## ErBi2O4Cl in P4/mmm
r2SCAN+rVV10 results
calculated density: 8.74 g/cc
ΔE vs. competing phases: -78 meV/atom

## calcium molybdenum oxide in P4/nbm
r2SCAN meta-GGA results
bulk modulus B0: 84 GPa
experimental value: CaMoO4 (I41/a): bulk modulus 81.92 GPa (293 K, adiabatic, Hill average from single-crystal elastic constants)

## RbBa2Ta3O10 in I4mm
r2SCAN meta-GGA results
heat of formation: -3.1 eV atom⁻¹

## NaU3O8 in P-62m
r2SCAN+rVV10 results
net magnetization: 0.0 μB per atom

## KMn2AsS in Cmcm
r2SCAN meta-GGA results
net magnetization: 0.0 μB per atom

## scandium monosulphide in P6_3/mmc
DFT (PBE) results
heat of formation: -1.9 eV atom⁻¹
experimental value: ScS (NaCl type, Fm-3m): formation enthalpy -413 kJ/mol (298 K)

## LaCuZn3 in Cmcm
r2SCAN meta-GGA results
calculated density: 7.06 g/cc
cohesive energy per atom: 2.75 eV atom⁻¹
total DOS at the Fermi energy: 0.666 per eV per atom

## Ti2Nb4Al4C9 in R-3m
r2SCAN meta-GGA results
volume per atom: 11 Å3/atom

## LuAuGe in F-43m
HSE06 hybrid DFT results
calculated direct gap Eg^dir: 0.27 eV

## Sr2CrOsO6 in R-3, transition: Curie
r2SCAN+U fit to orders, Monte Carlo results
TC from Jij fitted to energies of spin configurations: 522 K
experimental value: Curie temperature 725 K

## Ca3Mg3N4 in P3m1
r2SCAN+rVV10 results
calculated density: 2.90 g/cc
ΔE vs. competing phases: 54 meV/atom
cohesive energy per atom: 4.09 eV atom⁻¹

## VSiF6 in P-31c
r2SCAN+U results
calculated direct gap Eg^dir: 3.93 eV